Calculated properties

Within r2SCAN+rVV10, bulk polar (Pca21) Hf0.5Zr0.5O2 (ordered alloy, stress-free) (remark: not checked against measurements) is found to have an edge a of its 12-atom cell of 5.245 Å, an edge b of its 12-atom cell of 5.035 Å and an edge c of its 12-atom cell of 5.057 Å.

WZ Al0.67Sc0.33N (bulk) (ordered alloy with zigzag chains of the rarer cation, at +2% biaxial strain in its (0001) plane) was studied in r2SCAN+rVV10 (remark: not checked against measurements), where its edge a of its 12-atom cell equals 5.749 Å, its edge b of its 12-atom cell equals 5.770 Å and its edge c of its 12-atom cell equals 4.833 Å.